DFT results

[r2SCAN] BiMgO₃ (P2₁/c, monoclinic): volume = 13 Å³ per atom
[r2SCAN] Rb₅Sb₂As₂ (C2/m, monoclinic): volume = 40 Å³ per atom